Calculated properties

| Compound | Symmetry | System | measured | Functional | Result |
|---|---|---|---|---|---|
| Mn₅NiS₈ | I4̄m2, #119 | - | - | PBEsol | cell parameter a 6.704 Å; c lattice constant 9.484 Å |
| Cd2SSe | Pmmn | (010) surface, 11.0 Å film | - | r²SCAN+rVV10 | computed smallest direct gap 0.564 eV |
| HgAsP | P3m1 | - | - | PBEsol | incompressibility 18 GPa |
| chalcopyrite CuBSe₂ | - | Ta incorporated on the Cu sublattice, 1 in 8 | - | PET-OMat-S (machine-learned potential) | ΔE_sub 3.9 eV |
| Cu₂InAlTe₄ | I4̄, #82 | - | - | PET-OMat-S (machine-learned potential) | lowest optical phonon frequency at Γ (imaginary shown as negative) 48.17 1/cm |
| Ta₃C₂N | Ama2, #40 | - | - | HSE06 | computed band gap 0.0 eV |
| NiCuIn₄ | P4/mmm, #123 | - | - | r2SCAN | ΔHf -0.1 eV/atom |
| SrRuPb2O6 | P21/c | (001) surface, 12.4 Å film | - | PBEsol | DOS within ~0.2 eV of EF 0.362 states/eV per atom; spin polarisation in the vicinity of the Fermi level -32.93 %; maximum local spin moment 1.126 μ_B |
| IrB₃ | P6̄m2, #187 | (112̄0) surface plane, 4.4 Å film | - | r2SCAN | work function φ 5.4 eV |
| Mg₂Cd₃Se₂Te₃ | Cm, #8 | - | - | r2SCAN | average electron effective mass 0.15 m_e |
| Ga7AlAs8 | Fmm2 | Fe substituting for Ga (site 1 of 3), 1 in 21 | - | r2SCAN | cell parameter a 8.015 Å; lattice parameter b 16.02 Å; c lattice constant 11.33 Å; average of the 4 shortest interatomic distances from the doping site 2.429 Å; relative change in volume per atom -0.064 % |
| Si₄C | C2, #5 | As incorporated on the Si sublattice (site 4 of 5), 1 in 32 | Si0.8C0.2 (alloy, amorphous): band gap 2.0 eV (film, plasma-deposited from SiH4 and C2H4) | LDA | computed maximum gap around the Fermi energy 0.423 eV; computed highest occupied to lowest unoccupied eigenvalue gap 0.000 eV |
| Ag₇Cu₂ | R3̄, #148 | - | - | HISS | DOS within ~0.2 eV of EF 0.215 states/eV per atom |
| Mo₂RhNi | I4/mmm, #139 | (1 0 0) surface plane, 3.7 Å film | - | PBEsol | surface energy γ 2.8 J/m² |
| K2NbCl2Br4 | C2/m | (001) surface, 11.8 Å film | - | PBEsol | DOS within ~0.2 eV of EF 1.040 states/eV per atom |
| V5Ir4Pt | P4/mmm | - | - | SevenNet-l3i5 (machine-learned potential) | GH 97.80 GPa; VRH-averaged elastic modulus E 261.4 GPa; c11 411.8 GPa; c12 159.3 GPa; c13 224.3 GPa; c33 356.4 GPa |